Computed values

r2SCAN meta-GGA run on YBiF6 in Fm-3m, (100) surface, ending in F over YBiF4 finished: outward shift δz of outer F atoms with respect to mid-slab = -0.21 Å
HSE06 hybrid DFT run on AgNbO3 in Pm-3m, (210) surface, ending in half a plane of AgO over NbO2, from the bulk band edges finished: valence band maximum below the vacuum level = 6.9 eV
r2SCAN meta-GGA run on Sr2MgMoO6 in I4/m, (100) surface, ending in O over O, from the bulk band edges finished: conduction band minimum below the vacuum level = 3.9 eV
r2SCAN meta-GGA run on Li7NbO6 in R3, Li and Nb on each other's sites, charge: 0 finished: energy cost of swapping two nearby atoms = 2.16 eV
r²SCAN+rVV10 with HSE06 band edges run on MgCd4Te5 (magnesium cadmium telluride) in R3m, No. 160, F atom occupying a Te lattice site (FTe), on the 3a site, fractional coordinates 0, 0, 0.35 finished: zero-phonon line energy E_ZPL for capture of a hole by the defect with charge -1 = 0.94 eV, Franck–Condon shift for hole capture at charge -1 = 0.51 eV, mean phonon energy Eph for capture of a hole by the -1 charge state = 17 meV, ΔEb (classical, nonradiative hole capture, q = -1) = 0.09 eV, emission peak energy for radiative hole capture in charge state -1 = 0.43 eV, PL band width W(300 K) for hole capture by the -1 state = 0.39 eV
r²SCAN+rVV10 with HSE06 band edges run on Ge3SeS2 in P21/m, monoclinic, terbium-for-germanium substitution, at (0.12, 0.25, 0.15) on a 2e lattice site (remark: 4f levels left out) finished: (+/−) transition level above the valence band = 0.76 eV, (+/−) transition level below the conduction band = 0.14 eV
r²SCAN with HSE06 band edges run on CuPt2S4 (copper platinum sulfide) in P2/m, No. 10, N atom occupying a S lattice site (NS), 4o site at (0.28, 0.27, 0.23) finished: (0/−) acceptor level above the valence band = 0.03 eV, (0/−) acceptor level below the conduction band = 0.87 eV
HSE06 hybrid DFT run on CuAu-type InGaAs2, H–Be complex (H_i–Be_Ga), ordered arrangement of the alloy atoms finished: binding energy (energy cost of separating the pair) for Fermi level at the valence band maximum = 0.64 eV, binding energy (energy cost of separating the pair) for Fermi level in the middle of the gap = 0.64 eV, binding energy (energy cost of separating the pair) for Fermi level at the conduction band minimum = 0.64 eV, binding energy (energy cost of separating the pair) for neutral pair from neutral constituents = 1.26 eV
r²SCAN with HSE06 band edges run on ZnBeGe2N4 in I-4, No. 82, C atom occupying a N lattice site (CN) (remark: further charges may be stable) finished: unpaired-electron count n_unp at a net charge of 0 = 1, unpaired-electron count n_unp at a net charge of -1 = 0.00
r²SCAN+rVV10 run on Sr2AlGeP(0 0 1) in P21/m, No. 11, Sr-terminated, with Ge beneath finished: direction-averaged surface stress (tensile positive) = -0.3 N/m
r²SCAN with HSE06 band edges run on Ta2O5 (tantalum oxide) in Cm, No. 8, Hf atom occupying a Ta lattice site (HfTa), on the 2a site, fractional coordinates 0.48, 0, 0.45 finished: zero-phonon transition energy for electron capture by the q = 0 defect = 3.73 eV, relaxation energy for electron capture in charge state 0 = 1.35 eV, avg. phonon energy (e⁻ capture at q = 0) = 52 meV, classical CC-diagram barrier to nonradiative electron trapping by a defect of charge 0 = 1.04 eV, luminescence peak if a centre of charge 0 captures an electron radiatively = 2.37 eV, emission FWHM at room temperature for electron capture in charge state 0 = 0.71 eV
r²SCAN+U run on CaCrP2O7(1 0 1) in P-1, No. 2, terminated by a half-occupied layer of O, with Cr beneath finished: γ_surf = 0.5 J/m^2
HSE06 hybrid DFT run on B0.067Al0.933N in P63mc, No. 186, randomly mixed alloy finished: calculated VBM–CBM gap = 5.7 eV
HSE06 hybrid DFT run on MgCN2(11-20) in R-3m, No. 166, MgCN2-terminated, with MgCN2 beneath, from the bulk band edges finished: valence band maximum below the vacuum level = 6.0 eV
DD-RSH-CAM run on CaMg3GeN4 in Cm, No. 8, Al atom occupying a Mg lattice site (AlMg), on the 2a site, fractional coordinates 0.79, 0, 0.15 finished: (+/0) donor level above the valence band = 2.88 eV, (+/0) donor level below the conduction band = 0.02 eV
r2SCAN meta-GGA run on La5Sn3O (lanthanum tin oxide) in I4/mcm, No. 140, (1 0 0) surface, La2Sn-terminated, with LaSnO beneath finished: direction-averaged surface stress (tensile positive) = 0.8 N/m
r2SCAN meta-GGA run on FeTi2(PO4)3 in R-3c, (01-12) surface, ending in half a plane of O over half a plane of Fe, half a plane of O and 2 O finished: γ_surf = 0.7 J/m^2
r2SCAN meta-GGA run on LuAuSi in P-6m2, (10-10) surface, ending in Au over Si finished: electron work function = 4.0 eV
r²SCAN+rVV10 run on Ba3Sr3As2P4 in P-62m, (11-20) surface, ending in half a plane of Sr over 2 Ba finished: electron work function = 2.4 eV
r2SCAN meta-GGA run on B2 RhGa(1 1 1) in Pm-3m, No. 221, terminated by a half-occupied layer of Rh, with Ga beneath finished: direction-averaged surface stress (tensile positive) = 2.9 N/m
r2SCAN meta-GGA run on alpha-TiO(0 0 1) in C2/m, No. 12, terminated by a half-occupied layer of O, with TiO beneath finished: γ_surf = 1.7 J/m^2
r2SCAN meta-GGA run on NiAuIn2 intermetallic in P-3m1, No. 164, (0001) surface, terminated by a half-occupied layer of Au, with In beneath finished: direction-averaged surface stress (tensile positive) = 0.1 N/m
r²SCAN with HSE06 band edges run on clinopyroxene ZnSiO3 in C2/c, No. 15, Si-on-Zn antisite defect (SiZn), 4e site (0, 0.77, 0.25) (remark: further charges may be stable) finished: zero-phonon line energy E_ZPL for capture of a hole by the defect with charge +1 = 4.69 eV, Franck–Condon shift for hole capture at charge +1 = 2.54 eV, mean phonon energy Eph for capture of a hole by the +1 charge state = 60 meV, lower bound on the Huang–Rhys factor S for hole capture in charge state +1 = 42.1, ΔEb (classical, nonradiative hole capture, q = +1) = 0.45 eV, emission peak energy for radiative hole capture in charge state +1 = 2.15 eV
r²SCAN+rVV10 run on Cd2TeS(1 0 2) in I-42d, No. 122, Cd-terminated, with Cd2Te2S2 beneath finished: γ_surf = 0.5 J/m^2